Simulation summary

We ran r²SCAN on WMoGa [I4mm] (on the lattice of TaMoGa) and found that its mean distance to the nearest neighbour is 2.748 Å and its mean distance from the W site to its 10 nearest neighbours is 2.786 Å. When AuIRb$_2$ [Fm$\bar{3}$m, #225] (on the lattice of Cs2AuI) is calculated with HSE, the mean distance to the nearest neighbour is 3.919 Å and the mean distance from the Rb site to its 8 nearest neighbours is 3.919 Å. When Ag$_2$CdSeSiTe$_3$ [Cm, #8] (-3.6% biaxial strain in the (100) plane, other dimensions held) is calculated with HSE, the mean distance to the nearest neighbour is 2.488 Å, the shortest distance from Si to its first shell of neighbours is 2.266 Å and the longest distance from Si to its first shell of neighbours is 2.514 Å. We ran r²SCAN on O$_2$PSeTi$_4$ [P$\bar{6}$m2, #187] (on the lattice of Ti4C2PSe) and found that its mean distance to the nearest neighbour is 2.261 Å and its mean distance from the O site to its 6 nearest neighbours is 2.161 Å. When Cu$_4$InSc [F$\bar{4}$3m, #216] (+2.4% uniaxial strain along [001], other dimensions held) is calculated with r²SCAN, the mean distance to the nearest neighbour is 2.622 Å, the shortest distance from In to its first shell of neighbours is 2.912 Å and the longest distance from In to its first shell of neighbours is 3.062 Å. When GaPS2Se2 [P1, No. 1] (at the lattice parameters of AlPS2Se2) is calculated with r²SCAN, the mean distance to the nearest neighbour is 2.146 Å and the mean distance from the Ga site to its 4 nearest neighbours is 2.364 Å. We ran r²SCAN on Ni$_4$SnZr [F$\bar{4}$3m, #216] (on the lattice of ZrNi4Zn) and found that its mean distance to the nearest neighbour is 2.508 Å and its mean distance from the Sn site to its 16 nearest neighbours is 2.813 Å. We ran r²SCAN on Hg$_2$PbS$_4$Zn [R3m, #160] (on the lattice of CdHg2ZnS4) and found that its mean distance to the nearest neighbour is 2.452 Å and its mean distance from the Pb site to its 4 nearest neighbours is 2.746 Å.